Simulation summary

| Compound | Space group | System | Theory | Remark | Result | experimental value |
|---|---|---|---|---|---|---|
| orthorhombic silver indium selenide | - | - | HSE06 | - | calculated band gap 1.07 eV | AgInSe2 (chalcopyrite, I-42d): band gap 1.24 eV (300 K) |
| 2H-niobium diselenide | - | Br_Se, 1 in 16 | r2SCAN+D3(BJ)-ATM | doubtful: the cells may differ in a second way, such as a distortion that only some of them made, so their differences needn't come from the stated change | substitution energy -0.82 eV | - |
| BaSrTiSnO6 | F-43m | - | WC | - | formation energy -2.86 eV per atom | - |
| Mo2Ru3Co2 | P3m1 | - | HSE06 | - | density of states within about 0.4 eV of the Fermi level 0.577 states/eV per atom; spin polarisation near the Fermi level -5.07 %; largest spin moment on one atom 2.292 μB | - |
| YbPdBi | F-43m | - | MACE-MPA-0 (machine-learned potential) | - | volume 25.3 Å³ per atom | - |
| VPt2Pd6 | Fmmm | neutral Pd vacancy (next to 8 Pd, 2 Pt and 2 V), 27-atom cell, from the pure elements | PET-OMat-S (machine-learned potential) | - | formation energy 1.34 eV | - |
| Zn2VO4 | C2/m | (100) surface, 15.2 Å film | HSE06 | doubtful | electron affinity 3.92 eV | - |
| ZrNi8 | I4/mmm | - | GGA-PBEsol | - | formation energy -0.16 eV per atom | - |
| CaMgY2 | P4mm | - | HISS | - | density of states within about 0.4 eV of the Fermi level 1.088 states/eV per atom | - |
| TiPd4 | I4/m | (001) surface plane, 3.8 Å film | GGA-PBEsol | - | work function 4.76 eV | - |
| MnWFeB2 | Cmmm | - | GGA-PBEsol | - | density of states within about 0.4 eV of the Fermi level 0.786 states/eV per atom; spin polarisation near the Fermi level -24.48 %; largest spin moment on one atom 1.345 μB; energy of mixing from Mn2FeB2 and W2FeB2 in the P4/mbm structure 23.02 meV/atom | - |
| Hf2Si | - | (10-10) film, about 12 Å thick | r²SCAN | - | work function 3.92 eV | - |
| NbMnFeAl | F-43m | - | SevenNet-0 (machine-learned potential) | - | shear modulus (Hill average) 75.68 GPa; Young's modulus (Hill average) 202.7 GPa; elastic constant C11 298.5 GPa; elastic constant C12 165.9 GPa; elastic constant C44 82.65 GPa; Poisson's ratio (Hill average) 0.339 | - |
| ordered Rb0.5Na2.5As | Immm | - | sX-LDA | doubtful: the gap is so narrow that the bands may be crossed or inverted | calculated smallest direct gap 0.047 eV | - |
| BaZnSn | P63/mmc | Al substituting for Zn, 1 in 8 | GGA-PBEsol | - | substitution energy 0.11 eV | - |
| Ta5Ti3C8 | C222 | W_Ti (site 2 of 2), 1 in 6 | GGA-PBEsol | - | substitution energy 2.22 eV | - |
| Fe2PtPdNi2 | P4/mmm | (110) surface, 5.6 Å film | r2SCAN+rVV10 | - | density of states within about 0.2 eV of the Fermi level 0.835 states/eV per atom; largest spin moment on one atom 3.346 μB | - |
| Ca2ZrSnP2N2 | P2/m | - | GGA-PBEsol | - | density of states within about 0.4 eV of the Fermi level 0.222 states/eV per atom | - |
| Nb3B2 | P4/mbm | (101) surface plane, 4.3 Å film | r2SCAN+SOC | - | work function 3.71 eV | Nb3B2 (P4/mbm): work function 3.37 eV (298 K) |
| Y2SnC | R-3m | - | r2SCAN+D3(BJ) | - | volume 22.2 Å³ per atom | - |
| La2Pt5Zn5 | Pmmm | Co substituting for Pt (next to 6 Zn), 1 in 10 | PET-OMat-S (machine-learned potential) | - | substitution energy 1.67 eV | - |
| Mg2Cu3P | P6_3/mmc | Ag_Mg, 1 in 12 | r2SCAN+D3(BJ) | - | density of states within about 0.4 eV of the Fermi level 0.185 states/eV per atom | - |
| NiC2N2S2 | C2/m | neutral C interstitial, 42-atom cell, from the pure elements | vdW-DF | doubtful: it includes the strain energy of another functional's geometry | formation energy 2.33 eV | - |
| tantalum hemicarbide | P-31m | (10-10) surface plane, 17.1 Å film | r²SCAN | - | density of states within about 0.2 eV of the Fermi level 0.448 states/eV per atom | - |